Calculated properties

At the DFT-PBEsol level, Na2BeGeP2 (P3m1, #156) (on the lattice of Na2BeGeAs2) shows a median photon energy of the optical transitions of 3.278 eV. At the rev-vdW-DF2 level, hafnium oxide (HfO3) (Cmcm, #63) (+1% biaxial strain in the (010) plane, other dimensions held) shows a median photon energy of the optical transitions of 9.036 eV, an energy relative to the unstrained structure of 2.100 meV/atom and a mean in-plane stress σ_∥ (positive = tensile) of 3.360 GPa. At the DFT-PBEsol level, barium zinc selenide (Ba3ZnSe4) (R-3c, #167) (+0.8% uniaxial strain along [0001]) shows a median photon energy of the optical transitions of 5.194 eV, an energy relative to the unstrained structure of 0.314 meV/atom and a tension-positive uniaxial stress of 0.469 GPa. At the TASK level, PICl6 (P-421m, #113) shows a median photon energy of the optical transitions of 10.38 eV. At the DFT-r2SCAN level, Ag3GeF7 (R3m, #160) shows a median photon energy of the optical transitions of 9.648 eV. According to DFT-r2SCAN, La2AlInO6 (R-3) has a median photon energy of the optical transitions of 8.974 eV. According to DFT-r2SCAN, CaTeF6 (C2/m, #12) has a median photon energy of the optical transitions of 9.337 eV. According to DFT-PBEsol, sodium cadmium fluoride (NaCdF3) (R3c, #161) has a median photon energy of the optical transitions of 11.14 eV. According to GW (G₀W₀@HSE06), SiC2N4 (Pn-3m) (+3.6% biaxial strain in the (111) plane) has a median photon energy of the optical transitions of 10.17 eV. At the TASK level, HfSe3 (P21/m) (-3% biaxial strain in the (001) plane, other dimensions held) shows a median photon energy of the optical transitions of 4.686 eV. According to TASK, strontium cobalt tantalum oxide (Sr2CoTaO6) (Fm-3m, #225) has a median photon energy of the optical transitions of 6.554 eV. According to DFT-HSE06, ZnGeP2 (Fdd2, #43) has a median photon energy of the optical transitions of 5.237 eV. At the DFT-r2SCAN level, Ba2GeS3 (C2/c) (on the lattice of Sr2GeS3) shows a median photon energy of the optical transitions of 5.128 eV. According to DFT-r2SCAN, CuGa2AsSe2 (I-4m2, #119) has a median photon energy of the optical transitions of 4.048 eV. According to mBJ, Si2C3 (C2/m, #12) has a median photon energy of the optical transitions of 6.857 eV. According to DFT-PBEsol, yttrium gallium oxide (Y3GaO6) (Cmc21, #36) (at 2.5 GPa) has a median photon energy of the optical transitions of 9.037 eV.